[DFT (r2SCAN)] an O vacancy near the interface of SiO2 on the polar faces of 4H-SiC, 3.1 Å into the amorphous SiO2 from interface 1, the Si face, (0001), of 4H-SiC against SiO2, total charge 0, reaction: Si-Si + a free H atom → Si• + H-Si, or a bridge of H (remark: one path at one site in one model; not checked against measurements): TS energy relative to the neutral site and a gas-phase H atom = 0.89 eV, relative energy of the final state, neutral site plus free H atom as reference = -1.06 eV